DFT results

Within DFT (r2SCAN), In4I2BrCl in Cm (remark: doubtful: it includes the strain energy of another functional's geometry) is found to have an E_mix (ref. In2IBr and In2ICl, both P-1) of -0.036 meV atom⁻¹.